Simulation summary

When Ni5Sn in C2/m (spins ferromagnetic) is calculated with PBEsol, the density of states N(E) averaged over approximately E_F ± 0.4 eV is 1.478 states/eV per atom, the spin polarization near E_F is -3.16 % and the maximum site-projected spin moment is 0.045 μB.
When Br₃C₆Cl₃ in C2/c, #15 is calculated with rev-vdW-DF2, the formation energy is -0.02 eV/atom.